Relaxed structures from a DFT study of the aqueous cleavage of the Si-Si bond of SiF-Si at a corner of a ten-atom cage cut from silicon and capped with H, as on a (111) face (a cluster model of silicon) by F⁻ with NH4⁺; 3 further explicit waters, its parts already together

They can include metastable forms and fragments. Learned potentials proposed many of the starting structures.

The reactants' complex (2 F, 25 H, 1 N, 3 O and 10 Si atoms, singlet), relaxed in B3LYP-D4 in a continuum of water:
41
pbc="F F F"
F -0.151 2.751 1.969
Si 0.034 1.106 1.812
Si 1.411 0.709 -0.046
Si 1.647 -1.612 -0.315
Si 2.644 -2.497 1.617
Si 1.284 -2.067 3.482
Si -0.823 -3.051 3.159
Si -1.825 -2.165 1.23
Si -0.459 -2.598 -0.63
Si -2.087 0.157 1.478
Si 1.023 0.252 3.763
F -1.022 3.355 -2.484
N -1.705 0.874 -2.879
O -1.633 4.276 -0.114
O 1.252 2.89 -3.642
O 0.79 0.227 -4.121
H 0.794 1.318 -1.249
H 2.742 1.337 0.178
H 2.51 -1.873 -1.503
H 2.823 -3.967 1.464
H 3.986 -1.884 1.818
H 1.92 -2.628 4.709
H -1.688 -2.793 4.343
H -0.668 -4.524 3.009
H -3.167 -2.782 1.027
H -1.096 -2.057 -1.862
H -0.299 -4.069 -0.797
H -2.971 0.465 2.635
H -2.698 0.734 0.248
H 0.155 0.535 4.939
H 2.344 0.902 3.981
H -2.494 0.783 -3.526
H -0.851 0.455 -3.305
H -1.933 0.385 -2.009
H -1.5 1.906 -2.683
H -1.094 3.799 0.536
H -1.367 3.908 -0.999
H 0.388 3.135 -3.204
H 1.3 3.435 -4.441
H 1.421 -0.298 -3.606
H 1.061 1.17 -3.982

The products' complex (2 F, 25 H, 1 N, 3 O and 10 Si atoms, singlet), relaxed in B3LYP-D4 in a continuum of water:
41
pbc="F F F"
F 0.368 1.174 -0.022
Si 0.043 0.368 1.504
Si -0.462 -1.594 0.299
Si -2.153 -1.239 -1.296
Si -3.814 0.243 -0.553
Si -2.881 2.311 0.048
Si -1.574 3.237 -1.674
Si -0.343 1.779 -3.048
Si -1.321 -0.341 -3.294
Si 1.915 1.538 -2.456
Si -1.574 2.011 1.97
F -0.249 -0.457 3.079
N 2.944 -3.127 1.572
O 1.655 0.656 1.962
O 1.23 -2.619 3.739
O 3.61 -0.61 0.54
H 0.745 -2.061 -0.448
H -0.889 -2.74 1.156
H -2.805 -2.541 -1.635
H -4.822 0.421 -1.638
H -4.534 -0.323 0.624
H -3.998 3.271 0.307
H -0.641 4.238 -1.08
H -2.487 4.003 -2.574
H -0.353 2.397 -4.41
H -2.451 -0.235 -4.263
H -0.318 -1.265 -3.899
H 2.736 1.703 -3.692
H 2.212 0.177 -1.939
H -0.902 3.312 2.269
H -2.459 1.709 3.133
H 3.777 -3.624 1.903
H 0.624 -3.357 3.911
H 2.29 -2.96 2.377
H 3.224 -2.208 1.145
H 2.474 -3.702 0.865
H 1.848 0.373 2.869
H 0.648 -1.854 3.531
H 2.387 2.555 -1.485
H 2.915 -0.08 1.004
H 3.384 -0.54 -0.4

An intermediate (2 F, 25 H, 1 N, 3 O and 10 Si atoms, singlet), relaxed in B3LYP-D4 in a continuum of water:
41
pbc="F F F"
F 2.791 1.181 1.816
Si 1.374 0.982 0.945
Si 0.15 1.894 2.89
Si -2.199 2.044 2.733
Si -2.789 3.378 0.899
Si -1.624 2.58 -0.972
Si -2.266 0.372 -1.435
Si -1.969 -0.978 0.459
Si -3.124 -0.063 2.283
Si 0.302 -1.112 1.052
Si 0.679 2.704 -0.506
F 2.488 0.331 -0.399
N 0.633 -2.983 -2.553
O 4.118 -1.831 -0.329
O 2.77 -4.088 -1.107
O 1.566 -0.369 -2.859
H 0.404 1.1 4.138
H 0.599 3.282 3.242
H -2.83 2.602 3.969
H -4.261 3.339 0.66
H -2.413 4.803 1.128
H -1.922 3.432 -2.162
H -1.467 -0.164 -2.574
H -3.698 0.344 -1.848
H -2.475 -2.352 0.164
H -4.581 0.048 1.988
H -2.974 -0.975 3.453
H 0.351 -1.603 2.462
H 0.94 -2.169 0.221
H 1.411 2.739 -1.807
H 0.923 4.022 0.152
H 0.911 -1.979 -2.69
H 1.385 -3.465 -2.002
H 0.519 -3.439 -3.464
H -0.256 -3.03 -2.043
H 3.536 -1.039 -0.301
H 4.515 -1.881 0.554
H 3.253 -3.29 -0.774
H 2.477 -4.553 -0.309
H 1.887 -0.075 -1.978
H 0.866 0.258 -3.096

An intermediate (2 F, 25 H, 1 N, 3 O and 10 Si atoms, singlet), relaxed in B3LYP-D4 in a continuum of water:
41
pbc="F F F"
F -2.018 -2.862 -0.537
Si -1.401 -1.558 0.293
Si -1.576 0.51 -0.806
Si -1.536 2.289 0.737
Si -2.026 1.568 2.916
Si -0.374 0.075 3.656
Si 1.694 1.189 3.618
Si 2.289 1.947 1.478
Si 0.553 3.358 0.772
Si 2.58 0.121 0.008
Si -0.364 -1.902 2.374
F -2.918 -1.303 1.069
N 1.623 0.134 -3.623
O -2.569 -2.375 -3.287
O 0.29 -2.063 -0.622
O 0.128 -2.208 -3.3
H -2.91 0.539 -1.476
H -0.552 0.737 -1.859
H -2.571 3.286 0.324
H -3.386 0.967 3.002
H -2.018 2.759 3.815
H -0.675 -0.298 5.072
H 1.609 2.314 4.597
H 2.735 0.256 4.146
H 3.464 2.859 1.697
H 0.834 3.878 -0.6
H 0.434 4.556 1.657
H 3.033 0.941 -1.202
H 3.961 -0.304 0.479
H 1.017 -2.45 2.291
H -1.193 -2.905 3.109
H 1.038 -0.734 -3.555
H 2.351 0.012 -4.337
H 1.031 0.933 -3.877
H 2.071 0.325 -2.71
H -2.631 -2.674 -2.361
H -2.972 -3.086 -3.809
H 0.254 -2.148 -1.617
H 1.047 -1.394 -0.418
H 0.509 -3.011 -3.69
H -0.855 -2.28 -3.425
